Simulation summary

With r²SCAN+rVV10, we obtain for a neutral In vacancy in InGeTe2 [R-3m] (In-rich) a defect formation energy of 0.36 eV.

With r²SCAN+rVV10, we obtain for monoclinic Ni2Te3V [P2_1/m, monoclinic] an average volume per atom of 22.0 Å³ per atom.

Calculations on Zn3AuGaS5 [P1] with HSE06 yield a calculated bandgap energy of 2.45 eV.

With r²SCAN, we obtain for the hexagonal AlC2GaHf4(10-11) surface [P-6m2, hexagonal] a specific surface energy of 2.17 J m⁻².